First-principles data

formula, symmetry, case, method, remark, result
CoCu2S3, No. 59, +1% uniaxial strain along [001], PET-MAD-S 1.6 (machine-learned potential), -, "energy relative to the unstrained cell 0.109 meV/atom; uniaxial stress, positive in tension 0.267 GPa"
Be3CdS3Se, No. 25, -, GGA-PBEsol, -, volume 17.2 Å³ per atom
PtCo2, Fd-3m, spins tetrahedral, DFT-LDA, -, calculated band gap 0.00 eV
AlPtCuRu, No. 216, -, GGA-PBEsol, doubtful, density of states within about 0.2 eV of the Fermi level 1.202 states/eV per atom; largest spin moment on one atom 0.426 μB
In2Pt, No. 140, on the lattice of RhIn2, MACE-MPA-0 (machine-learned potential), -, shear modulus (Hill average) 31.02 GPa; Young's modulus (Hill average) 83.93 GPa; elastic constant C11 156.8 GPa; elastic constant C12 98.07 GPa; elastic constant C13 72.89 GPa; elastic constant C33 98.02 GPa
Ti2NiSi2, P4/mbm, -, HSE, -, elastic constant C33 261.6 GPa; elastic constant C44 139.5 GPa; Poisson's ratio (Hill average) 0.235; longitudinal speed of sound in a polycrystal 7.991 km/s; transverse speed of sound in a polycrystal 4.701 km/s; elastic Debye temperature 649.6 K
Ca4ZnPb2, R-3m, on the lattice of Ca4HgPb2, PET-MAD-S 1.6 (machine-learned potential), -, elastic constant C44 22.48 GPa; Poisson's ratio (Hill average) 0.182; longitudinal speed of sound in a polycrystal 3.531 km/s; transverse speed of sound in a polycrystal 2.202 km/s; elastic Debye temperature 227.4 K
Ta2NbSiC4, No. 156, -, r²SCAN, -, bulk modulus 213 GPa